Simulation summary

intermetallic Sr3Ca7Pd4 (space group C2/m)
functional: r2SCAN
ρ × λ (worst axis): 41.1 ×10⁻¹⁶ Ω m²

intermetallic NbCoRhIr (space group Pmmm)
functional: r2SCAN
ρ × λ (worst axis): 19.2 ×10⁻¹⁶ Ω m²

intermetallic La2Ni3AuGa4 (space group P-4m2)
functional: r2SCAN
ρ × λ (worst axis): 22.0 ×10⁻¹⁶ Ω m²

intermetallic Y2AgAu (space group P4/mmm)
functional: r2SCAN
ρ × λ (worst axis): 13.2 ×10⁻¹⁶ Ω m²

CaMg5In2 (space group Immm)
functional: r2SCAN
ρ × λ (worst axis): 27.0 ×10⁻¹⁶ Ω m²

bismuth indium sulfide Bi2InS4 (space group Pbam)
functional: r2SCAN
ρ × λ (worst axis): 38.5 ×10⁻¹⁶ Ω m²

Y2Mn2Cu15 (space group R-3m)
functional: r2SCAN
ρ × λ (worst axis): 19.7 ×10⁻¹⁶ Ω m²

intermetallic Pt6GaSn (space group P4/mmm)
functional: r2SCAN
ρ × λ (worst axis): 23.1 ×10⁻¹⁶ Ω m²

intermetallic HoPdIn (space group P-62m)
functional: r2SCAN
ρ × λ (worst axis): 24.8 ×10⁻¹⁶ Ω m²

intermetallic HfTiRu (space group Imma)
functional: r2SCAN
ρ × λ (worst axis): 18.5 ×10⁻¹⁶ Ω m²

intermetallic Sc2Rh2Au (space group P4/mbm)
functional: r2SCAN
ρ × λ (worst axis): 28.9 ×10⁻¹⁶ Ω m²

intermetallic Ti4NbRh5 (space group P4/mmm)
functional: r2SCAN
ρ × λ (worst axis): 34.4 ×10⁻¹⁶ Ω m²

intermetallic YFeAl11 (space group C2/m)
functional: r2SCAN
ρ × λ (worst axis): 25.6 ×10⁻¹⁶ Ω m²

intermetallic YPd2In7 (space group I4/mmm)
functional: r2SCAN
ρ × λ (worst axis): 25.3 ×10⁻¹⁶ Ω m²

intermetallic NiPd3Ga2 (space group Ibam)
functional: r2SCAN
ρ × λ (worst axis): 10.8 ×10⁻¹⁶ Ω m²

silver palladium vanadium sulfide AgPdV2S4 (space group P-3m1)
functional: r2SCAN
ρ × λ (worst axis): 159 ×10⁻¹⁶ Ω m²

intermetallic Pd3Pt4Cu (space group C2/m)
functional: r2SCAN
ρ × λ (worst axis): 9.98 ×10⁻¹⁶ Ω m²

uranium cobalt silicide U2Co3Si (space group P63/mmc)
functional: r2SCAN
ρ × λ (worst axis): 21.8 ×10⁻¹⁶ Ω m²

intermetallic Ir6ZnGa5 (space group Cmmm)
functional: r2SCAN
ρ × λ (worst axis): 21.4 ×10⁻¹⁶ Ω m²

intermetallic ReOs3 (space group P63/mmc)
functional: r2SCAN
ρ × λ (worst axis): 14.9 ×10⁻¹⁶ Ω m²

intermetallic La6YMg (space group P4/mmm)
functional: r2SCAN
ρ × λ (worst axis): 28.3 ×10⁻¹⁶ Ω m²

scandium gold silicide ScAuSi (space group Pnma)
functional: r2SCAN
ρ × λ (worst axis): 114 ×10⁻¹⁶ Ω m²

intermetallic YInAl (space group P-6m2)
functional: r2SCAN
ρ × λ (worst axis): 21.4 ×10⁻¹⁶ Ω m²

intermetallic CaMgAgSn2 (space group I-4m2)
functional: r2SCAN
ρ × λ (worst axis): 33.9 ×10⁻¹⁶ Ω m²

calcium silver silicide Ca3Ag4Si2 (space group C2/m)
functional: r2SCAN
ρ × λ (worst axis): 38.2 ×10⁻¹⁶ Ω m²

Ti3GeC (space group Cmcm)
functional: r2SCAN
ρ × λ (worst axis): 23.7 ×10⁻¹⁶ Ω m²

Ce2NpN2Se2 (space group C2/m)
functional: r2SCAN
ρ × λ (worst axis): 752 ×10⁻¹⁶ Ω m²
current spin polarisation P: 100 %

Mg2Pt3In (space group P-3m1)
functional: r2SCAN
ρ × λ (worst axis): 9.77 ×10⁻¹⁶ Ω m²

intermetallic Ho2CoIn8 (space group P4/mmm)
functional: r2SCAN
ρ × λ (worst axis): 33.6 ×10⁻¹⁶ Ω m²

barium cerium protactinium phosphide Ba3Ce2PaP6 (space group C2/m)
functional: r²SCAN+rVV10
ρ × λ (worst axis): 484 ×10⁻¹⁶ Ω m²
current spin polarisation P: 100 %

lanthanum cobalt silicide LaCoSi (space group P4/nmm)
functional: r²SCAN+rVV10
ρ × λ (worst axis): 56.2 ×10⁻¹⁶ Ω m²

intermetallic Zr7Co2Pd2 (space group Imm2)
functional: r2SCAN
ρ × λ (worst axis): 37.0 ×10⁻¹⁶ Ω m²